{"compound": "Si2HCl5", "space_group": "P21/c", "method": "rVV10", "lowest zone-centre optic mode frequency (negative when imaginary) [cm⁻¹]": 20.52}
{"compound": "ordered In0.5Al0.5Se", "space_group": "C2/c", "method": "SevenNet-l3i5 (machine-learned potential)", "remark": "doubtful: it relaxed to a cell whose proportions differ from the given one's by over 8%", "lowest zone-centre optic mode frequency (negative when imaginary) [cm⁻¹]": 33.74}